Calculated properties

We ran DFT-PBE on Sn3Sr2BaO9 (space group No. 65) and found that its formation energy per atom is -2.2 eV per atom.
We ran WC on MoTaN2 (space group No. 156) (remark: doubtful: it includes the strain energy of another functional's geometry) and found that its formation energy per atom is -1.1 eV per atom.
We ran SevenNet-0 (machine-learned potential) on Ni5Fe2Co3 (space group No. 123) and found that its formation energy per atom is 0.1 eV per atom.
We ran MACE-MPA-0 (machine-learned potential) on InY2ScO6 (space group No. 146) and found that its formation energy per atom is -3.2 eV per atom.
When Ni6PtFe (space group No. 123) is calculated with DFT-PBE (remark: doubtful: it includes the strain energy of another functional's geometry), the formation energy per atom is -0.1 eV per atom.
When CdZnNI (space group R3m) is calculated with DFT (LDA) (remark: doubtful: it includes the strain energy of another functional's geometry), the formation energy per atom is 0.0 eV per atom.
We ran DFT-PBEsol on Sn2Fe3Mo3 (space group No. 166) and found that its formation energy per atom is 0.2 eV per atom.
When Ag4Li2S3 (space group No. 164) is calculated with PBE+D3(BJ), the formation energy per atom is -0.3 eV per atom.